Computed values

tetragonal SrTiO3 (I4/mcm), Mg on Ti's site next to a vacancy of O, charge 0, on the O site with 2 Ti at 1.96 Å and 4 Sr at 2.76 Å by r2SCAN meta-GGA → O Bader charge averaged over 3 atoms located 2.1 Å from the center of the defect -1.36 e, Bader effective charge of an individual O atom at a distance of 2.2 Å from the defect center -1.36 e, Bader effective charge of an individual O atom at a distance of 3.0 Å from the defect center -1.36 e, Sr Bader charge averaged over 4 atoms located 3.0 Å from the center of the defect 1.62 e, Bader effective charge of an individual Ti atom at a distance of 3.1 Å from the defect center 2.19 e, O Bader charge averaged over 3 atoms located 3.3 Å from the center of the defect -1.33 e
the gas-phase ligand exchange Sn(CH3)4 + SiH2Cl2 → Sn(CH3)3Cl + SiH2ClCH3 by PBE0-D3(BJ)//ωB97X-D3(BJ) (remark: not checked against measurements) → 298 K reaction enthalpy -44.7 kJ/mol
Ru(0001)-p(2×2)-O (θ = 1/4, hcp sites), C atom (in C12H9Co2O6; bonded to O and Co, and to 3 Ru of the surface; one of 2 alike) of reacted dicobalt hexacarbonyl tert-butylacetylene (split into C12H9Co2O6 (on O and Ru) and H (on Ru)), coverage = 0.57/nm2 by r²SCAN+rVV10 (remark: other products may be lower) → internuclear distance of the carbon-oxygen bond 1.24 Å, internuclear distance of the carbon-cobalt bond 1.89 Å, shortest adsorbate–surface C–Ru distance 2.10 Å, longest C–Ru bond length to the surface 2.27 Å, z − z(top heavy atom of the adsorbate-free surface) 0.4 Å
amorphous InGaZnO4 of low density (4.75 g/cm³), O atom (neighbours Zn at 1.84 Å (which has 3 O), Ga at 1.86 Å (4 O), Zn at 2.00 Å (4 O)), defect-free, quenched sample 8, 1 eV broadening, energy scale calibrated to ZnO's measured peak by LAK with a full core hole on r²SCAN geometries (remark: not checked against measurements; a learned potential made the glass) → maximum cross-section σ_max of the 1st of 4 O K-edge absorption peaks 0.92 Mb, O K-edge XAS peak cross-section (peak 2 of 4) 0.76 Mb, O K-edge XANES peak cross-section (peak 3 of 4) 0.39 Mb, σ_peak (O K-edge, peak 4 of 4) 0.38 Mb
the reaction SiH3CH3* → SiH2CH3* + H* on Si-terminated Mo3Si(110) precovered with 8.9 Si per nm², 1.35 nm² cell by RPBE//rev-vdW-DF2 (remark: the barrier may be too low, as DFT didn't follow the whole path) → activation barrier for the back reaction starting from separately adsorbed products 1.55 eV, transition-state energy relative to the gas-phase reactant 0.82 eV
H2SO5-induced oxidation in water of the Ge–Si linkage in a GeH2(OH)–SiH3 cluster representing SiGe, 3 additional explicit water molecules, 1 M preassociated etchant, stepwise oxidation by ωB97M-V/SMD//B3LYP-D4 (remark: this method missed its lab check) → ΔE_elec of the reactant complex vs. separated reactants -44.3 kJ/mol, relative electronic energy of TS1 (Si–O formation and 2 H transfers, separated reactants taken as zero) 16.5 kJ/mol, ΔE_elec(IM), bond not yet cleaved, referenced to separated reactants 12.9 kJ/mol, electronic energy of the second transition state relative to the separated reactants (Ge-O forms, Ge-Si breaks, O-O breaks and H transfer) 24.0 kJ/mol, electronic energy of the exit-channel complex relative to the separated-reactant asymptote -510.6 kJ/mol
gaseous silicon tetrafluoride (SiF4), F atom (bonded to Si; one of 4 alike), isolated molecule by CCSD(T) with a fixed core hole on r²SCAN+rVV10 geometries → F 1s binding energy shift relative to F bonded to H in gas-phase HF 0.33 eV
rhombohedral barium metatitanate, gallium substituting for titanium by r2SCAN meta-GGA → off-center displacement of Ga (charge state +1) 0.31 Å
(0001)-oriented wurtzite-phase ZnO, surface-hydroxylated to 5.6 bridging OH groups/nm², surface Zn atom (bonded to 5 O, and to Cl of the adsorbate; 0.9 Å below the adsorbate-free surface's top heavy atom) beside intact adsorbed AlCl3, coverage = 0.92/nm2 by r²SCAN on r²SCAN+rVV10 geometries (remark: the slab has an unscreened polarization field; partly dissociated, with a bond stretched by over 18%; at best metastable, as a reacted form is lower; a bond of the surface opens) → Bader charge on Zn in the ground state 1.35 e, Q_Bader of Zn (final state, incl. core-hole charge) 1.91 e
GaN (P63mc), recoiling Ga atom, wurtzite structure, bonded to 4 N, 192-atom cell at 0 K, kicked along [0.78 0.11 -0.89 -1], 52° from pointing at a bonded neighbour, on a line that passes 1.1 Å from the Ga atom 4.4 Å ahead by r²SCAN molecular dynamics (remark: not checked against measurements) → stored energy of the relaxed damage for a recoil energy of 29.7 eV 11.37 eV
Si(111) slab with every first-layer Si singly terminated by H, B atom (bonded to 4 H, and to Si of the surface) of intact adsorbed BH3, coverage = 0.87/nm2 by PBEsol ΔSCF on r²SCAN+rVV10 geometries (remark: its lab check passed, but had no case like this) → B 1s binding energy (referenced to the vacuum level of the adsorbate-free surface, calibrated to one measured line) 193.11 eV
orthorhombic Hf0.5Zr0.5O2 between TiN(111) electrodes with 5.6 more O per nm², Zr atom (bonded to 6 O at 2.08 to 2.40 Å and 1 N at 2.10 Å; bonded to the added N; 2.7 Å into the orthorhombic Hf0.5Zr0.5O2 from the electrode's outer plane that the polarization points away from) at N on O's site (1.3 Å outside the electrode's outer plane that the polarization points away from) in a stack by PBEsol ΔSCF on r²SCAN geometries (remark: atoms' shifts narrowly missed their lab check; one small model of the interface; the oxide has a head-to-head domain wall; a final state screened by an electron from the metal, up to 1 eV under the poorly screened one; the oxide's binding energies are probably too high) → Zr 3d core-level shift relative to the free ZrF4 molecule (solid BE from EF, molecular BE from E_vac) -9.19 eV
BN (F-43m), Si on B's site next to a vacancy of N, charge +1, spin 1/2, about Cs symmetry, nucleus: B with 3 N at 1.52 to 1.55 Å, with the most spin, mean of 2 alike by HSE06 hybrid DFT → nuclear quadrupole coupling constant of ¹¹B 0.83 MHz, asymmetry of the EFG tensor 0.37, integrated spin magnetization in the atom's Voronoi volume 0.286 electrons, site-projected net spin of s character (PAW sphere) 0.029 electrons, spin-up minus spin-down p occupation in the atom's PAW sphere 0.151 electrons
slab model of the orthorhombic Pca21 Hf0.5Zr0.5O2 (001) surface (free-standing, 6 cation layers), polar axis c, Hf and Zr in alternating planes, 1×2 cell, with 2 OH⁻ on the positive face and 2 H⁺ on the negative face, doped with 2 Dy for Hf and 1 O vacancy per 53 Å² cell, dopants in the outermost cation layer at the negative face by r²SCAN on r²SCAN+rVV10 geometries (remark: the same calculation in r2SCAN+rVV10 missed its lab check; includes a lasting rearrangement of the host; includes the doped film's leaving its phase with the dopants in the middle; includes a move of the O vacancy to the surface with the dopants in the middle) → segregation energy of Dy from the film's middle, negative if favorable 0.006 eV per Dy
reaction Ni(iPr-dad)2* → Ni(iPr-dad)* + iPr-dad* on Ni/Si-terminated NiSi(111) precovered with 3.9 CH3 per nm², 1.54 nm² cell, iPr-dad: 1,4-diisopropyl-1,4-diazabutadiene by rev-vdW-DF2 (remark: this method missed its lab check on clean surfaces' barriers; DFT didn't follow the whole path) → Ea from the adsorbed reactant 1.81 eV, transition-state energy relative to the gas-phase reactant 0.91 eV
ZrSi2 (Cmcm), Co on Si's site, the lowest of the inequivalent sites by PBEsol on r²SCAN geometries (remark: not checked against measurements) → dissolution energy of Co with elemental bulk Co and Si as reference states 0.77 eV
A-lanthanum sesquioxide, cobalt substituting for lanthanum, charge +3, spin 5/2, about Cs symmetry, nucleus: La with 7 O at 2.35 to 2.69 Å, 3.97 Å from the atom with the most spin, mean of 2 alike by HSE06 hybrid DFT (remark: a lower, rearranged state exists) → integrated spin magnetization in the atom's Voronoi volume 0.004 electrons, spin-up minus spin-down p occupation in the atom's PAW sphere 0.002 electrons, d-orbital spin population in the atom's PAW sphere 0.001 electrons, Nf↑ − Nf↓ in the atom's PAW sphere 0.001 electrons
gaseous Ru(CO)4(NH3), name: amminetetracarbonylruthenium by binary-encounter-Bethe (BEB) theory on G0W0 levels//ωB97X-D3(BJ) (remark: not checked against measurements) → maximum total electron-impact ionization cross section 22.0 Å², position of the maximum in the electron ionisation cross-section 85 eV
ordered Ga0.875Al0.125As (F-43m), ruthenium interstitial, alloy with ordered site occupancies by HSE06 hybrid DFT (remark: a lower state may be missing; this method missed its lab check on levels) → PL FWHM (300 K, electron capture, initial charge +1) 0.21 eV
ordered Mg0.5Zn0.5O (Pmc21), palladium substituting for magnesium, alloy with ordered site occupancies, growth conditions best suited to forming the defect, μ_Pd − μ_Pd(elemental) = 0 eV, μ_Mg − μ_Mg(elemental) = -4.76 eV by r²SCAN with HSE06 band edges (remark: the host itself is unstable; the chemical potentials are unsure; not checked against measurements) → formation energy at the VBM for charge state +2 -0.52 eV, formation energy at the VBM for charge state +1 0.10 eV, formation energy at the VBM for charge state 0 1.96 eV, formation energy at the VBM for charge state -1 5.16 eV, formation energy at the VBM for charge state -2 9.13 eV, formation energy (EF = Eg/2) 1.96 eV
gaseous ZnMe(NEt2), name: (diethylamido)(methyl)zinc by G0W0@ωB97X-D3(BJ)//ωB97X-D3(BJ) (remark: not checked against measurements) → IE of occupied level 14, numbered from the top with degenerate levels merged 19.2 eV, IE of occupied level 15, numbered from the top with degenerate levels merged 20.1 eV, IE of occupied level 16, numbered from the top with degenerate levels merged 21.7 eV, IE of occupied level 17, numbered from the top with degenerate levels merged 22.8 eV, IE of occupied level 18, numbered from the top with degenerate levels merged 24.4 eV, IE of occupied level 19, numbered from the top with degenerate levels merged 27.0 eV
reaction Rh(EtCp)(cod)* → Rh(cod)* + (EtCp)* on Rh(211) precovered with 7.9 O per nm², 1.78 nm² cell, cod: 1,5-cyclooctadiene by RPBE//rev-vdW-DF2 (remark: it binds differently on the clean surface) → TS energy shift, covered minus clean surface, gas-referenced 1.01 eV
gaseous Ni(C2H4)(CO)2, name: dicarbonyl(ethylene)nickel by binary-encounter-Bethe (BEB) theory on Hartree-Fock orbitals with an ωB97M-V threshold (remark: not checked against measurements; its ionization threshold is unsure) → electron-impact ionisation rate coefficient for Maxwellian electrons at kT = 2 eV 3.3e-16 m³/s
a single W adatom on one layer of pseudomorphic Ru on Ir(111) by RPBE (remark: the same calculation in r2SCAN+rVV10 missed its lab check on metal adatoms; the added element's arrangement is assumed) → Ead, free-atom reference (negative for exothermic adsorption) -6.817 eV
Al(CH3CH(CH2)CH3)2(Me-AMD) adsorbed on the Al/Ir-terminated IrAl(110) surface, Me-amd: N,N'-dimethylacetamidinate by detailed balance with unit sticking on optB88-vdW//rev-vdW-DF2 (remark: the same calculation in rev-vdW-DF2 missed its lab check on binding energies) → base-10 logarithm of the desorption rate constant in s⁻¹ at 300 °C 0.8
pristine α-Al2O3(1-102), surface O atom (bonded to 3 Al, and to Hf of the adsorbate; 0.2 Å above the adsorbate-free surface's top heavy atom; one of 2 alike) beside intact adsorbed HfCl4, coverage = 0.82/nm2 by r²SCAN ΔSCF on r²SCAN+rVV10 geometries (remark: its lab check passed, but had no case like this) → O 1s binding energy (referenced to the vacuum level of the adsorbate-free surface, calibrated to one measured line) 535.70 eV, O 1s BE shift from the substrate signal -0.32 eV, initial-state O 1s chemical shift referenced to the substrate signal 0.09 eV, O 1s XPS shift due to final-state effects, measured from the substrate's own peak -0.41 eV
Si2N2O (amorphous, surface groups per nm²: 1.7 NH2, 3.4 OH, 3.4 NH), etch step (*NH)2(*O)SiF + HF(g) + NH3(g) → (*NH)(*O)SiF2 + *NH2 + NH3(g) (HF breaking the Si-N back bond, with NH3 as the proton's relay), Si site with initial bond lengths Si–F 1.59 Å, Si–O 1.64 Å, Si–N 1.69 and 1.71 Å, 1.71 Å bond cleaved, 1.18 nm² cell by transition-state theory on rev-vdW-DF2//r²SCAN+rVV10 (remark: r2SCAN+rVV10 missed its lab check on barriers; a higher saddle may lie on the way; a proton is already shared or passed in the adsorbed state; its edge-sharing tetrahedra may be unusually reactive; one patch of a glass that a learned potential made; one site of one small amorphous model; the surface is metastable, as it has a lower form) → log10 of the rate constant in s⁻¹ for reaction from the adsorbed state at 25 °C 0.0, log10 of the rate constant in s⁻¹ for reaction from the adsorbed state at 250 °C 5.1, log10 of the rate constant in s⁻¹ for reaction from the adsorbed state at 600 °C 7.8
clean TiC(100) with adsorbed BCl3, 0.82 intact molecules per nm² by rev-vdW-DF2 → shortest bond from adsorbate Cl to surface Ti 2.48 Å
a-InZnO (In:Zn = 1:2), O atom (of a hydroxyl; neighbours Zn at 2.00 Å (which has 5 O), In at 2.15 Å (5 O); H at 0.987 Å; 0.99 Å from the defect) at an O vacancy holding two H (charge +2; as one H on metal and a hydroxyl; the missing O was bonded to 2 In and 1 Zn; nearest metals Zn at 1.9 Å, In at 2.0 Å, In at 2.0 Å, In at 3.2 Å and Zn at 3.9 Å) by HSE06 ΔSCF on r²SCAN geometries (remark: a learned potential made the glass; without the cell's charged background, about 0.2 eV higher per unit of positive charge) → O 1s core-level shift (CLS) from the mean O binding energy in the pristine film 0.87 eV
amorphous 3:1:2 indium-gallium-zinc oxide, In atom (with a share of the trapped electrons; neighbours O at 2.12, 2.13, 2.14 and 2.29 Å; nearest metal Ga at 2.64 Å; 1.69 Å from the defect) at an O vacancy (charge 0; the missing O was bonded to 2 In, 1 Ga and 1 Zn; nearest metals In at 1.7 Å, Ga at 1.8 Å, In at 2.7 Å, Zn at 2.7 Å and Ga at 3.6 Å) by r2SCAN meta-GGA (remark: not checked against measurements; a learned potential made the glass; with the core hole its sign may differ) → initial-state In 1s core-level binding energy shift relative to the In average in the defect-free film -0.21 eV, In 1s binding energy shift in the initial-state approximation, relative to the same atom without the defect 0.05 eV
the reaction CCC* → C2* + C* on Al/Cu-terminated θ-CuAl2(101) by rev-vdW-DF2 (remark: not checked against measurements; the surface itself rearranges) → reaction energy at infinite separation of the adsorbed species 0.56 eV
amorphous SiO2 with 4.1 OH per nm², those unreacted O-H bonds that were held in place (2 per cell) around the step O-H* + O-Ru(EtCp)* → (O)2Ru* + EtCpH (earlier: Ru(EtCp)(dmpd) binds at O-H and loses dmpd as Hdmpd; dmpd = 2,4-dimethylpentadienyl), 1.5 nm² cell by finite-field PBEsol (remark: not checked against measurements; one small patch, and a learned potential made the glass; each bond is taken as a local mode) → summed IR stretch intensity (before the step, E ⊥ surface) 45 km/mol